[r²SCAN] Cu5Sn2S7(112) surface (space group No. 5): molecular H2O adsorption energy (DFT, r2SCAN) = -0.38 eV
[r²SCAN] Hf2Ni2Pd (space group P4/mbm), (001) surface: molecular H2O adsorption energy (DFT, r2SCAN) = -0.97 eV
[r²SCAN] Ta2CoB2(201) surface (space group No. 127): molecular H2O adsorption energy (DFT, r2SCAN) = -1.08 eV
[r²SCAN] Ir2VSn(112) surface (space group No. 139): molecular H2O adsorption energy (DFT, r2SCAN) = -0.75 eV